Computed values

| compound | symmetry | theory | mean atomic volume [Å^3/atom] |
|---|---|---|---|
| IrO3 | R-3c | r2SCAN | 10.6 |
| LiFeGeO₄ | Imma | r²SCAN+U | 10.2 |
| InGeTe | R3̄m | r2SCAN | 32.3 |
| Ca2TiO4 | I4/mmm | r2SCAN | 12.4 |